First-principles data

Q: What does optB88-vdW//rev-vdW-DF2 give for the reaction Rh(hfac)* + O* → Rh(CF3C(O)CC(CF3)O)* + OH* on Rh(111) (hfac: hexafluoroacetylacetonate) (remark: the same calculation in rev-vdW-DF2 missed its lab check)?
A: The activation energy Ea (reference: reactants adsorbed separately) is 1.86 eV.

Task: estimate the rev-vdW-DF2 result for the elementary step CH₃C(CH)O* + O* → CH₃C(C)O* + OH* on Mo(110) (remark: this method missed its lab check).
Answer: activation energy Ea (reference: reactants adsorbed separately) 1.26 eV

Q: What does rev-vdW-DF2 give for the reaction Ru(EtCp)(dmpd)* + O* → Ru(cyclo[C(CH2CH3)CCHCHCH])(dmpd)* + OH* on Ru(10-15) (dmpd: 2,4-dimethylpentadienyl) (remark: this method missed its lab check; the barrier may be far too high, as the path may not begin at the reactant's lowest pose)?
A: The activation energy Ea (reference: reactants adsorbed separately) is 1.52 eV.

Q: What does RPBE//rev-vdW-DF2 give for the elementary step CH₂CNCH* + O* → CH₂CNC* + OH* on Ir(111)?
A: The activation energy Ea (reference: reactants adsorbed separately) is 1.58 eV.

Q: What does rev-vdW-DF2 give for the reaction Al(C2H5)* + H* → Al* + C2H6* on Al/Sc-terminated Al3Sc(111) (remark: this method missed its lab check)?
A: The activation energy Ea (reference: reactants adsorbed separately) is 1.92 eV.